hydroxylated (101) surface of α-cristobalite SiO$_{2}$, 4.9 OH nm⁻², all single silanols, reaction O-AlMe2* + N2H4 → O-AlMe(NHNH2)* + CH4 (co-reactant's ligand exchange; following O-H* + AlMe3 → O-AlMe2* + CH4; the grafted Al is bonded to one O and one OH of the surface), cell cross-section 1.63 nm² parallel to the surface; transition-state theory on RPBE//r²SCAN+rVV10 (remark: r2SCAN+rVV10 missed its lab check on barriers); lg(k/s⁻¹), adsorbed state → TS, at 100 °C: -1.2; lg(k/s⁻¹), adsorbed state → TS, at 200 °C: 1.5; lg(k/s⁻¹), adsorbed state → TS, at 300 °C: 3.3; lg(k/s⁻¹), adsorbed state → TS, at 400 °C: 4.6